Computed values

the reaction Ni(Me-amd)2* + H* → Ni(Me-amd)* + HMe-amd* on Al-terminated Ni2Al3(10-11), HMe-amd: N,N'-dimethylacetamidine, Me-amd: N,N'-dimethylacetamidinate by harmonic transition-state theory on r²SCAN+rVV10//rev-vdW-DF2 (remark: the same calculation in rev-vdW-DF2 missed its lab check on barriers; the saddle is only one stage's, and another may be higher; a lower path, on which other bonds change too, may exist; the barrier may be far too high, as the path may not begin at the reactant's lowest pose; DFT didn't follow the whole path) -> 200 °C forward rate constant per site at unit coverages, log10(k/s⁻¹) -4.2, 300 °C forward rate constant per site at unit coverages, log10(k/s⁻¹) -1.4, 400 °C forward rate constant per site at unit coverages, log10(k/s⁻¹) 0.7, log10 kb (s⁻¹ per site, unit coverages) at 300 °C -3.9
the reaction Ni(CH2CHCH2)(Cp)* → Ni(CH2CHCH2)* + (Cp)* on Ni/Si-terminated NiSi(111) precovered with 2.6 N(CH3)2 per nm², 1.16 nm² cell by harmonic transition-state theory on optB88-vdW//rev-vdW-DF2 (remark: the same calculation in rev-vdW-DF2 missed its lab check on clean surfaces' barriers; the layer rearranges into a higher form than its reference, and a lower one may exist; the barrier may be too high, as the path starts above the reactants' lowest state; may be too fast, as any rise to the separated fragments isn't counted) -> log10 of the forward rate coefficient in s⁻¹ at 200 °C 4.4, log10 of the forward rate coefficient in s⁻¹ at 300 °C 5.9, log10 of the forward rate coefficient in s⁻¹ at 400 °C 6.9
reaction Rh(acac)(CO)2* + H* → Rh(CO)2* + Hacac* on Rh(211) precovered with 11.2 H per nm², 1.78 nm² cell, Hacac: acetylacetone (enol), acac: acetylacetonate by harmonic transition-state theory on RPBE//rev-vdW-DF2 (remark: the barrier may be too low, as DFT didn't follow the whole path; DFT didn't follow the whole path; may be too fast, as any rise to the separated fragments isn't counted) -> 200 °C forward rate constant per site at unit coverages, log10(k/s⁻¹) 10.4, 300 °C forward rate constant per site at unit coverages, log10(k/s⁻¹) 10.9, 400 °C forward rate constant per site at unit coverages, log10(k/s⁻¹) 11.3
O elimination from adsorbed CH₃C(O)CHC(CH₂)O to adsorbed CH₃C(O)CHCCH₂ on Si-terminated PtSi(011) (lattice axes b < a < c) carrying 15.8 preadsorbed Si/nm², surface cell area 1.58 nm² by harmonic transition-state theory on r²SCAN+rVV10//rev-vdW-DF2 (remark: the same calculation in rev-vdW-DF2 missed its lab check on clean surfaces' barriers; the surface itself rearranges; the layer rearranges into a higher form than its reference, and a lower one may exist; the search may have missed a lower arrangement of the layer; the barrier may be too low, as DFT didn't follow the whole path) -> log10 of the forward rate coefficient in s⁻¹ at 200 °C 6.4, log10 of the forward rate coefficient in s⁻¹ at 300 °C 7.7, log10 of the forward rate coefficient in s⁻¹ at 400 °C 8.6, log10 kb (s⁻¹ per site, unit coverages) at 300 °C -0.4
reaction MoO2(acac)2* → MoO(acac)2* + O* on Mo(110) precovered with 4.6 NH per nm², 1.75 nm² cell, acac: acetylacetonate by harmonic transition-state theory on r²SCAN+rVV10//rev-vdW-DF2 (remark: the same calculation in rev-vdW-DF2 missed its lab check on clean surfaces' barriers; the barrier may be too high, as the path starts above the reactants' lowest state; the layer rearranges into a higher form than its reference, and a lower one may exist; may be too fast, as any rise to the separated fragments isn't counted) -> log10 of the forward rate coefficient in s⁻¹ at 200 °C 6.0, log10 of the forward rate coefficient in s⁻¹ at 300 °C 7.3, log10 of the forward rate coefficient in s⁻¹ at 400 °C 8.2, log10 of the probability of reaction per impinging gas molecule at 300 °C, provided the layer does not block it 0.0
loss of one H atom from adsorbed N₂H₄ to the Ru(0001) surface, leaving NH₂NH* and H*, at a CO precoverage of 9.8 per nm², surface cell area 1.02 nm² by harmonic transition-state theory on RPBE//rev-vdW-DF2 -> log10 of the forward rate coefficient in s⁻¹ at 200 °C 1.5, log10 of the forward rate coefficient in s⁻¹ at 300 °C 3.6, log10 of the forward rate coefficient in s⁻¹ at 400 °C 5.0, log10 kb (s⁻¹ per site, unit coverages) at 300 °C -0.5
SiF₃N(CH₃)₂* dissociation into N(CH₃)₂* + SiF₃* on the silicon-terminated (210) surface of HfSi (b < c < a setting) by harmonic transition-state theory on rev-vdW-DF2 (remark: this method missed its lab check on barriers; DFT didn't follow the whole path) -> log10 of the forward rate coefficient in s⁻¹ at 200 °C 8.1, log10 of the forward rate coefficient in s⁻¹ at 300 °C 8.9, log10 of the forward rate coefficient in s⁻¹ at 400 °C 9.4, log10 kb (s⁻¹ per site, unit coverages) at 300 °C 4.6, base-10 logarithm of the reactive sticking coefficient at 300 °C -1.4
RuCl₂(CO)₃(ads) → RuCl(CO)₃(ads) + Cl(ads) over I-precovered (4.1 per nm²) Ru/Si-terminated RuSi(110) of the CsCl type, surface cell area 0.97 nm² by harmonic transition-state theory on r²SCAN+rVV10//rev-vdW-DF2 (remark: the same calculation in rev-vdW-DF2 missed its lab check on clean surfaces' barriers; may be too fast, as any rise to the separated fragments isn't counted) -> log10 of the forward rate coefficient in s⁻¹ at 200 °C 3.7, log10 of the forward rate coefficient in s⁻¹ at 300 °C 5.3, log10 of the forward rate coefficient in s⁻¹ at 400 °C 6.5
reaction RhCl(CO)₂* → Rh(CO)₂* + Cl* on Al/Rh-terminated RhAl(110) precovered with 5.9 Cl per nm², surface cell area 1.01 nm² by harmonic transition-state theory on optB88-vdW//rev-vdW-DF2 (remark: the same calculation in rev-vdW-DF2 missed its lab check on clean surfaces' barriers; an adsorbed state may be short-lived; the saddle has no imaginary mode on a rigid slab; may be too fast, as any rise to the separated fragments isn't counted) -> log10 of the forward rate coefficient in s⁻¹ at 200 °C 12.3, log10 of the forward rate coefficient in s⁻¹ at 300 °C 12.3, log10 of the forward rate coefficient in s⁻¹ at 400 °C 12.3
the reaction IrO(CH2CHCH2)* → IrO* + CH2CHCH2* on Ir(100) by harmonic transition-state theory on rev-vdW-DF2 (remark: this method missed its lab check on barriers; DFT didn't follow the whole path) -> log10 of the forward rate coefficient in s⁻¹ at 200 °C 2.7, log10 of the forward rate coefficient in s⁻¹ at 300 °C 4.4, log10 of the forward rate coefficient in s⁻¹ at 400 °C 5.6, log10 kb (s⁻¹ per site, unit coverages) at 300 °C -4.3
the reaction ZrCpCl3* + AlH3* → ZrCpCl2* + AlH3Cl* on Al-terminated D023-ZrAl3(110) by harmonic transition-state theory on r²SCAN+rVV10//rev-vdW-DF2 (remark: the same calculation in rev-vdW-DF2 missed its lab check on barriers; the saddle is mainly another motion than the bond's breaking; further bonds break past the saddle) -> 200 °C forward rate constant per site at unit coverages, log10(k/s⁻¹) 7.2, 300 °C forward rate constant per site at unit coverages, log10(k/s⁻¹) 8.1, 400 °C forward rate constant per site at unit coverages, log10(k/s⁻¹) 8.8, log10 kb (s⁻¹ per site, unit coverages) at 300 °C 6.6
reaction SiH2I2* → SiH2I* + I* on Si-terminated tetragonal MoSi2(112) precovered with 3.6 (Cp) per nm², surface cell area 1.65 nm² by harmonic transition-state theory on r²SCAN+rVV10//rev-vdW-DF2 (remark: the same calculation in rev-vdW-DF2 missed its lab check on clean surfaces' barriers; the layer rearranges into a higher form than its reference, and a lower one may exist; the search may have missed a lower arrangement of the layer) -> log10 of the forward rate coefficient in s⁻¹ at 200 °C 1.1, log10 of the forward rate coefficient in s⁻¹ at 300 °C 3.1, log10 of the forward rate coefficient in s⁻¹ at 400 °C 4.4, log10 kb (s⁻¹ per site, unit coverages) at 300 °C 4.0, log10 of the probability of reaction per impinging gas molecule at 300 °C, provided the layer does not block it -10.3